bare Mo(110), reaction iPrOH → C3H7O* + H* (by C-H scission; iPrOH = isopropanol), 1.12 nm² cell
functional: r2SCAN+rVV10
C–H separation at the saddle point for the bond that breaks: 1.53 Å
lower limit on the imaginary-mode wavenumber at the TS: 1056 cm⁻¹

clean tungsten (110) surface, reaction SiMe3(NMe2) → C5H14NSi* + H* (by C-H scission; SiMe3(NMe2) = (dimethylamino)trimethylsilane), 1.13 nm² cell
functional: r2SCAN+rVV10
C–H separation at the saddle point for the bond that breaks: 1.39 Å
lower limit on the imaginary-mode wavenumber at the TS: 943 cm⁻¹
ZPE correction to ETS (reference: separated reactants): -0.12 eV

clean ruthenium (10-10) surface, reaction SiMe3(NMe2) → C5H14NSi* + H* (by C-H scission; SiMe3(NMe2) = (dimethylamino)trimethylsilane), 0.92 nm² cell
functional: r2SCAN+rVV10
remark: r2SCAN+rVV10's magnetism here may be an artefact
C–H separation at the saddle point for the bond that breaks: 1.49 Å
lower limit on the imaginary-mode wavenumber at the TS: 817 cm⁻¹
ZPE correction to ETS (reference: separated reactants): -0.13 eV

bare Cu(111), reaction RuCpEt(CO)2 → C9H9O2Ru* + H* (by C-H scission; RuCpEt(CO)2 = dicarbonyl(cyclopentadienyl)(ethyl)ruthenium), 0.88 nm² cell
functional: r2SCAN+rVV10
C–H separation at the saddle point for the bond that breaks: 1.60 Å
lower limit on the imaginary-mode wavenumber at the TS: 994 cm⁻¹